DFT results

r²SCAN+U+rVV10 run on Ca₂Ni₃O₈ in C2/m finished: ρ_calc = 4.49 g/cm³, decomposition energy (negative if stable) = 35 meV per atom
DFT-r2SCAN run on Ti₂₄Al₈C₁₆O in P3m1, without spin polarization finished: ρ_calc = 4.24 g/cm³, cohesive energy of the solid = 6.37 eV atom⁻¹, electronic density of states at the Fermi level N(EF) = 0.284 per eV per atom
r²SCAN+rVV10 run on CdSb2 in I4122 finished: ρ_calc = 6.26 g/cm³, decomposition energy (negative if stable) = 20 meV per atom, cohesive energy of the solid = 2.32 eV atom⁻¹
r²SCAN+rVV10 run on CaTiSb2 in R-3m finished: ρ_calc = 5.30 g/cm³, decomposition energy (negative if stable) = 48 meV per atom, cohesive energy of the solid = 3.99 eV atom⁻¹, electronic density of states at the Fermi level N(EF) = 0.29 per eV per atom
r²SCAN+rVV10 run on Ag₃BiSe₄ in I4̄2m finished: ρ_calc = 6.34 g/cm³, decomposition energy (negative if stable) = 148 meV per atom, cohesive energy of the solid = 2.93 eV atom⁻¹, electronic density of states at the Fermi level N(EF) = 0.45 per eV per atom
DFT-r2SCAN run on Ti₂CoNi in P4/mmm finished: ρ_calc = 6.63 g/cm³, decomposition energy (negative if stable) = 39 meV per atom, cohesive energy of the solid = 5.05 eV atom⁻¹, electronic density of states at the Fermi level N(EF) = 0.87 per eV per atom
DFT-r2SCAN run on Pt₂Au₃ in R3̄m finished: ρ_calc = 19.68 g/cm³, decomposition energy (negative if stable) = 25 meV per atom, cohesive energy of the solid = 4.30 eV atom⁻¹, electronic density of states at the Fermi level N(EF) = 0.66 per eV per atom
DFT-r2SCAN run on Sc₃Ge₄ in Cmcm finished: ρ_calc = 5.32 g/cm³, decomposition energy (negative if stable) = 26 meV per atom, cohesive energy of the solid = 4.68 eV atom⁻¹, electronic density of states at the Fermi level N(EF) = 0.30 per eV per atom
DFT-r2SCAN run on Ca3LaO4 in C2/m finished: ρ_calc = 4.56 g/cm³, decomposition energy (negative if stable) = 91 meV per atom, cohesive energy of the solid = 5.78 eV atom⁻¹, electronic density of states at the Fermi level N(EF) = 0.21 per eV per atom
DFT-r2SCAN run on Fe₃Ir₈ in C2/m finished: ρ_calc = 18.79 g/cm³, decomposition energy (negative if stable) = 49 meV per atom, cohesive energy of the solid = 6.53 eV atom⁻¹, electronic density of states at the Fermi level N(EF) = 0.80 per eV per atom
DFT-r2SCAN run on La₇ScNb₂₄O₇₂ in P1, without spin polarization finished: ρ_calc = 5.06 g/cm³, cohesive energy of the solid = 6.86 eV atom⁻¹
DFT-r2SCAN run on ScRh4In3 in Im-3m finished: ρ_calc = 10.15 g/cm³, decomposition energy (negative if stable) = 3 meV per atom, cohesive energy of the solid = 4.85 eV atom⁻¹, electronic density of states at the Fermi level N(EF) = 0.44 per eV per atom
DFT-r2SCAN run on HfNbC₂ in R3m finished: ρ_calc = 10.11 g/cm³, decomposition energy (negative if stable) = 270 meV per atom, cohesive energy of the solid = 7.63 eV atom⁻¹, electronic density of states at the Fermi level N(EF) = 0.51 per eV per atom
DFT-r2SCAN run on scheelite-type AgReO₄ finished: ρ_calc = 7.12 g/cm³, decomposition energy (negative if stable) = -147 meV per atom, cohesive energy of the solid = 4.99 eV atom⁻¹ [expt.: density = 7.05 g/cm³ (298 K)]
DFT-PBEsol run on CaRhSi₃ in I4mm finished: ρ_calc = 4.47 g/cm³, decomposition energy (negative if stable) = -14 meV per atom, electronic density of states at the Fermi level N(EF) = 0.38 per eV per atom
DFT-r2SCAN run on Lu₂CdS₄ thiospinel finished: ρ_calc = 5.80 g/cm³, decomposition energy (negative if stable) = -23 meV per atom, cohesive energy of the solid = 4.99 eV atom⁻¹ [expt.: density = 5.85 g/cm³ (spinel)]
r²SCAN+rVV10 run on hR24-WB₃ in R3̄m finished: ρ_calc = 9.86 g/cm³, decomposition energy (negative if stable) = -15 meV per atom, cohesive energy of the solid = 7.13 eV atom⁻¹, electronic density of states at the Fermi level N(EF) = 0.09 per eV per atom
DFT-r2SCAN run on Gd₂₄Ga₇AlO₄₈ in Cm finished: ρ_calc = 7.59 g/cm³, decomposition energy (negative if stable) = 2 meV per atom, cohesive energy of the solid = 6.59 eV atom⁻¹
DFT-PBEsol run on Ti₈GaC₄ in I4/m finished: ρ_calc = 4.91 g/cm³, decomposition energy (negative if stable) = 43 meV per atom, electronic density of states at the Fermi level N(EF) = 0.64 per eV per atom
DFT-r2SCAN run on Nb₅C₄ in I4/m finished: ρ_calc = 7.66 g/cm³, decomposition energy (negative if stable) = 27 meV per atom, cohesive energy of the solid = 7.62 eV atom⁻¹, electronic density of states at the Fermi level N(EF) = 0.36 per eV per atom
DFT-r2SCAN run on La₃Rh₆Sb₅ in Pmmn finished: ρ_calc = 8.93 g/cm³, decomposition energy (negative if stable) = 3 meV per atom, cohesive energy of the solid = 5.01 eV atom⁻¹, electronic density of states at the Fermi level N(EF) = 0.58 per eV per atom
r²SCAN+rVV10 run on NiSi₃₂ in I4̄3m, without spin polarization finished: ρ_calc = 2.47 g/cm³, cohesive energy of the solid = 4.79 eV atom⁻¹
DFT-r2SCAN run on SrRh₄As₃ in P4/mmm finished: ρ_calc = 8.28 g/cm³, decomposition energy (negative if stable) = -3 meV per atom, cohesive energy of the solid = 4.78 eV atom⁻¹, electronic density of states at the Fermi level N(EF) = 0.36 per eV per atom
DFT-r2SCAN run on SrWN₃ in C2/m finished: ρ_calc = 6.85 g/cm³, decomposition energy (negative if stable) = 72 meV per atom, cohesive energy of the solid = 5.62 eV atom⁻¹
DFT-r2SCAN run on half-Heusler ZrRhSb finished: ρ_calc = 8.41 g/cm³, decomposition energy (negative if stable) = -315 meV per atom, cohesive energy of the solid = 5.70 eV atom⁻¹
DFT-r2SCAN run on Mg₂NbN₃ in Cmc2₁ finished: ρ_calc = 3.86 g/cm³, decomposition energy (negative if stable) = 44 meV per atom, cohesive energy of the solid = 5.23 eV atom⁻¹
r²SCAN+rVV10 run on stannite Ag2CdGeSe4 in I-42m finished: ρ_calc = 5.72 g/cm³, decomposition energy (negative if stable) = 21 meV per atom, cohesive energy of the solid = 3.15 eV atom⁻¹
DFT-r2SCAN run on ordered Sc₂.₅In₀.₅N₂ in R3̄m finished: ρ_calc = 4.83 g/cm³, decomposition energy (negative if stable) = 2 meV per atom, cohesive energy of the solid = 6.02 eV atom⁻¹, electronic density of states at the Fermi level N(EF) = 0.20 per eV per atom
DFT-r2SCAN run on Sc₂Si₃O₉ in P6₃/mcm finished: ρ_calc = 3.15 g/cm³, decomposition energy (negative if stable) = 127 meV per atom, cohesive energy of the solid = 6.63 eV atom⁻¹
r²SCAN+rVV10 run on YWN₂ in P1̄ finished: ρ_calc = 10.64 g/cm³, decomposition energy (negative if stable) = 200 meV per atom, cohesive energy of the solid = 6.72 eV atom⁻¹
DFT-HSE06 run on Mg₇Ta₁₆VO₄₈ in Fmmm finished: ρ_calc = 7.85 g/cm³, decomposition energy (negative if stable) = 2 meV per atom
DFT-r2SCAN run on Ta₃S₂ in Aem2 finished: ρ_calc = 11.00 g/cm³, decomposition energy (negative if stable) = -45 meV per atom, cohesive energy of the solid = 6.84 eV atom⁻¹, electronic density of states at the Fermi level N(EF) = 0.07 per eV per atom